Computed values

Within r²SCAN, tetragonal InAgI$_{2}$ (I4/mcm) ((110) in-plane biaxial strain of +2%) is found to have a calculated lowest direct band-gap energy E$_{dir}$ of 1.219 eV.